compound; case; theory; shortest Ta–O bond length, q = -4 [Å]; Δr(Ta) from the lattice site, q = -4 [Å]; shortest Ta–O bond length, q = -5 [Å]; Δr(Ta) from the lattice site, q = -5 [Å]
zircon-type ZrSiO₄; Ta_Si; DD-RSH-CAM; 1.90; 0.41; 1.93; 0.47